Calculated properties

Calculations on the F-decorated Σ9 (114)[1-10] symmetric tilt grain boundary in bcc Mo (interstitial, 1.19 solute atoms per nm²) with LAK + Landauer transport (remark: the same calculation in r2SCAN missed its lab check on pure metals' clean boundaries) yield an impurity-induced excess boundary resistance (resistance × area) of 0.064 fΩ m², a specific resistance of 1.02 fΩ m², a 1 − T̄ (T̄ = mean electron transmission probability) of 54.7 % and a G/A (Landauer) of 0.5365 ×10¹⁵ S/m². Calculations on the N-doped (10-13)[1-210] symmetric tilt grain boundary in hcp Ru (interstitial, 4.5 solute atoms per nm²) with LAK + Landauer transport (remark: the same calculation in r2SCAN missed its lab check on pure metals' clean boundaries; may not be converged) yield an impurity-induced excess boundary resistance (resistance × area) of 0.139 fΩ m², a specific resistance of 0.458 fΩ m², a 1 − T̄ (T̄ = mean electron transmission probability) of 44.8 % and a G/A (Landauer) of 0.9771 ×10¹⁵ S/m². With LAK + Landauer transport, we obtain for W solute at the Cu Σ5(210)[001] STGB (fcc) (substituting for Cu, 1.17 solute atoms per nm²) (remark: the same calculation in r2SCAN missed its lab check on pure metals' clean boundaries; may not be converged) an impurity-induced excess boundary resistance (resistance × area) of 0.322 fΩ m², a specific resistance of 0.467 fΩ m², a 1 − T̄ (T̄ = mean electron transmission probability) of 35.0 % and a G/A (Landauer) of 0.7500 ×10¹⁵ S/m².